Calculations on interstitial Si at the Si core of the Frank partial of vacancy type in SiC (space group P6_3mc, hexagonal) (4H polytype, Burgers vector 1/4[0001], line along ⟨11-20⟩, fault plane (0001), lowest core structure found, one defect per 12.3 Å of line) with HSE06 on r2SCAN geometries (remark: the same calculation in r2SCAN missed its lab check in Si; the core shifts or is rebuilt, so it depends on the defects' spacing) yield a dislocation binding energy for a Fermi level 0.59 eV above the valence band maximum, positive if attractive of 5.03 eV and a dislocation binding energy for a Fermi level 2.27 eV above the valence band maximum, positive if attractive of 7.43 eV.
Calculations on Cr on an interstitial site at the Shockley partial with a 30° angle between Burgers vector and dislocation line in Si (space group Fd-3m, cubic) (Burgers vector 1/6⟨112⟩, line along ⟨110⟩, glide plane (111), core structure: glide set, with its core atoms paired along the line, one defect per 15.4 Å of line) with r2SCAN meta-GGA (remark: this method missed its lab check) yield a dislocation binding energy for a Fermi level 0.14 eV above the valence band maximum, positive if attractive of 0.41 eV and a dislocation binding energy for a Fermi level 0.73 eV above the valence band maximum, positive if attractive of 0.39 eV.
With dielectric-dependent r2SCAN hybrid on r2SCAN geometries, we obtain for Mg_Ga substitutional defect in the Ga core of a pure-edge Lomer dislocation in GaAs (space group F-43m, cubic) (Burgers vector 1/2⟨110⟩, line along ⟨110⟩, glide plane (001), core structure: 5/7 ring, one defect per 16.0 Å of line) (remark: the same calculation in r2SCAN missed its lab check in Si; includes the potential of a charged line, which depends on the cell; the crystal between the cell's cores is strongly sheared) a binding energy to the dislocation in charge state -1 (positive = attractive) of 0.42 eV.
Calculations on N-site O at an a-type TED in GaN (space group P6_3mc, hexagonal) (Burgers vector 1/3⟨11-20⟩, line along [0001], glide plane (1-100), core structure: 5/7 ring, one defect per 10.4 Å of line) with dielectric-dependent r2SCAN hybrid on r2SCAN geometries (remark: the same calculation in r2SCAN missed its lab check in Si) yield a defect–dislocation binding energy (>0 attractive), Fermi level 51% up the band gap, core charge 0, bulk charge +1 of 1.30 eV.